Simulation summary

With DFT (r2SCAN), we obtain for Sb solute atom at an Ru lattice site near the I1 SF on (0001) of hexagonal Ru (elemental ruthenium) [P63/mmc] (remark: this method missed its lab check; the reference site may not be converged) a change in fault energy per 1% of sites, estimated for a dilute random solid solution of -24.7 mJ/m².
With DFT (r2SCAN), we obtain for indium on an iridium site at a coherent twin boundary (CTB) on (111) in cubic Ir (iridium) [Fm-3m] (remark: this method missed its lab check) a change in fault energy per 1% of sites, estimated for a dilute random solid solution of -6.5 mJ/m².